Calculated properties

Compound	Space group	System	Method	Small-strain Young's modulus [GPa]
hexagonal gallium phosphide (GaP)	P6₃mc	B4 structure, tensile axis ∥ [0001], uniaxial stress state	r2SCAN meta-GGA	187
tetragonal molybdenum silicide (Mo₅Si₃)	I4/mcm	W₅Si₃-type, uniaxial tension along [001], other stress components relaxed	r2SCAN meta-GGA	352
cubic BP	F-43m	under [110] uniaxial tensile stress	r2SCAN meta-GGA	401
hexagonal BN	P6₃/mmc	layered hexagonal form, [2-1-10] tension, lateral stresses zero	r²SCAN+rVV10	884